Q: What does PBEsol on HSE06 geometries give for the $\mathrm{Cl_{O}}$-$\mathrm{Mg_{Zr}}$ associate in monoclinic zirconia (charge 0, spin 1/2, on the O site with 3 Zr at a mean 2.09 Å, about C1 symmetry, nucleus: Zr with 7 O at 2.09 to 2.21 Å and 1 Cl at 3.26 Å, 2.14 Å from the atom with the most spin) (remark: this charge is never the stable one; the isotropic part lacks core polarization)?
A: The anisotropic component (A∥ − A$_{iso}$)/2 of the ⁹¹Zr hyperfine tensor is -0.47 MHz.